{"formula": "CoNiAl₂", "sg": "No. 123", "xc": "PBE", "lattice parameter a [angstrom]": 4.052, "c-axis length [angstrom]": 2.902}